First-principles data

We ran OFR2 on tetragonal intermetallic Zr₂TiSn (P4/mmm, no. 123) (remark: doubtful: the cell and its end members may not have kept one structure) and found that its formation energy referenced to the Pm3̄m phases of Ti₃Sn and Zr₃Sn is 19.04 meV per atom.